## rhombohedral Ca₂Pd₃Cu in R3̄m
r2SCAN results
ρ_calc: 7.04 g/cm^3
energy above the convex hull of competing phases: -29 meV per atom
energy of cohesion: 4.02 eV/atom
DOS(EF): 0.36 per eV per atom

## K2Zn3Se4 in Ibam
r2SCAN results
ρ_calc: 4.23 g/cm^3
energy above the convex hull of competing phases: -3 meV per atom
energy of cohesion: 2.87 eV/atom

## orthorhombic Y₂Zn₃ in Immm
r²SCAN+rVV10 results
ρ_calc: 5.98 g/cm^3
energy above the convex hull of competing phases: 76 meV per atom
energy of cohesion: 3.10 eV/atom
DOS(EF): 0.78 per eV per atom

## orthorhombic CaRhAs₂ in Pnma
r2SCAN results
ρ_calc: 6.00 g/cm^3
energy above the convex hull of competing phases: 52 meV per atom
energy of cohesion: 4.20 eV/atom
DOS(EF): 0.45 per eV per atom